{"formula": "CrO4Re", "sg": "C2/m", "xc": "r2SCAN+rVV10", "density [g/cm³]": 8.24, "energy above competing phases [meV/atom]": -13, "cohesive energy [eV/atom]": 5.92, "states at Fermi level [per eV per atom]": 0.10}
{"formula": "Bi5Hg2In", "sg": "Cm", "case": "(001) facet", "xc": "r2SCAN+rVV10", "surface energy [J/m2]": 0.47}